Compound, Space group, Method, Cell volume per atom [Å³/atom]
CaY4Sb4Te, I4/mmm, GGA-PBEsol, 29.0